First-principles data

Within TASK on r²SCAN geometries, Si$_{3}$Ge (P-4m2) doped with vanadium to 7.5×10²⁰ cm⁻³ (6.25% of the germanium sites) (chemically ordered alloy, periodic neutral impurities, r2SCAN lattice of the undoped host, spin-orbit coupling neglected) (remark: not checked against measurements; the valence band edge is ill-defined) is found to have a mean energy of the lowest majority-spin V d level in the valence band (above the valence band edge) of -0.870 eV, a bottom of the lowest majority-spin V d level in the valence band (above the valence band edge) of -1.69 eV, a top of the lowest majority-spin V d level in the valence band (above the valence band edge) of -0.480 eV, a filling of the lowest majority-spin V d level in the valence band of 100 % and a share on V of the lowest majority-spin V d level in the valence band of 50 %.